Computed values

## bare RuAl(110) surface, surface Al atom (bonded to 6 Ru and 2 Al, and to F of the adsorbate; 0.2 Å above the adsorbate-free surface's top heavy atom; one of 2 alike) beside intact adsorbed TiF4, adsorption density 1.00 nm⁻²
RPBE ΔSCF on r²SCAN+rVV10 geometries results
remark: its lab check passed, but had no case like this
aluminum 2p3/2 core-electron binding energy shift (ΔCEBE) from the same level in the substrate: 0.72 eV

## bare NiAl(110), surface Al atom (bonded to 6 Ni and 4 Al, and to N of the adsorbate; 0.1 Å above the adsorbate-free surface's top heavy atom) beside intact adsorbed N2O, coverage 1.08 per nm²
RPBE ΔSCF on r²SCAN+rVV10 geometries results
remark: its lab check passed, but had no case like this; at best metastable, as a reacted form is lower
aluminum 2p3/2 core-electron binding energy shift (ΔCEBE) from the same level in the substrate: 0.25 eV

## a-Al2O3 (7.2 OH/nm²), surface Al atom (bonded to 5 O, and to O of the adsorbate; 2.0 Å below the adsorbate-free surface's top heavy atom) beside intact adsorbed hexafluoroacetylacetone (enol), adsorption density 0.90 nm⁻²
r²SCAN ΔSCF on r²SCAN+rVV10 geometries results
remark: its lab check passed, but had no case like this; one small patch, and a learned potential made the glass; the surface is metastable, as it has a lower form
aluminum 2p3/2 core-electron binding energy shift (ΔCEBE) from the same level in the substrate: 0.75 eV
Al 2p3/2 XPS shift due to initial-state effects, measured from the substrate's own peak: 0.68 eV
ΔBE_final(Al 2p3/2) vs. substrate peak: 0.07 eV

## Ru(0001) with one hcp-bound O atom per four top-layer Ru atoms (2×2 periodicity), Al atom (bonded to 2 H and N, and to O of the surface) of intact adsorbed AlH3(NMe3), adsorption density 0.99 nm⁻²
PBEsol ΔSCF on r²SCAN+rVV10 geometries results
remark: not checked against measurements; at best metastable, as a reacted form is lower
core-level Al 2p3/2 binding-energy shift (relative to Al bonded to 3 H and N in gaseous AlH3(NMe3), after adding the adsorbate-free surface's work function): -0.32 eV

## hydroxylated m-HfO2(-111) with terminal and bridging OH coverages of 2.3 and 2.3 nm⁻², Al atom (bonded to 3 Cl, and to 2 O of the surface) of intact adsorbed AlCl3, adsorption density 0.76 nm⁻²
PBEsol ΔSCF on r²SCAN+rVV10 geometries results
remark: not checked against measurements
Al 2p3/2 binding energy shift relative to Al bonded to 3 Cl in gas-phase AlCl3: -3.08 eV

## F/AlN(0001) at θ = 0.75 F per surface Al, Al atom (in AlCl2; bonded to 2 Cl, and to 2 F of the surface) of reacted AlCl3 (split into AlCl2 (on Al and F) and Cl (on Al)), adsorption density 1.00 nm⁻²
HSE06 ΔSCF on r²SCAN+rVV10 geometries results
remark: not checked against measurements; the slab has an unscreened polarization field; other products may be lower
Al 2p3/2 binding energy shift relative to Al bonded to 3 Cl in gas-phase AlCl3: -0.05 eV

## bare Rh(111), Al atom (bonded to 2 Cl and C, and to 3 Rh of the surface) of intact adsorbed AlMeCl2, coverage 1.01 per nm²
PBEsol ΔSCF on r²SCAN+rVV10 geometries results
remark: not checked against measurements
core-level Al 2p3/2 binding-energy shift (relative to Al bonded to C and 2 Cl in gaseous AlMeCl2, after adding the adsorbate-free surface's work function): -2.81 eV

## distorted form of the adsorbate-free c-TaN(100) surface, Al atom (bonded to 3 Cl, and to N of the surface) of intact adsorbed AlCl3, adsorption density 0.65 nm⁻²
PBEsol ΔSCF on r²SCAN+rVV10 geometries results
remark: not checked against measurements; the thin slab distorts; the surface is metastable, as it has a lower form; the slab is probably too thin, so it may be 0.4 eV off
E_B(Al 2p3/2) + Φ(adsorbate-free surface) − E_B(Al 2p3/2 of Al bonded to 3 Cl in gas-phase AlCl3): -3.79 eV